DFT results

One Br atom captured by the Si monovacancy in Ti5Si3 (space group P63/mcm) (Br next to 9 Ti and 2 Si) was studied in r2SCAN, where its vibrational energy ħω of Br in the fixed host (lowest of three modes) equals 17 meV, its vibrational energy ħω of Br in the fixed host (middle of three modes) equals 22 meV and its vibrational energy ħω of Br in the fixed host (highest of three modes) equals 26 meV.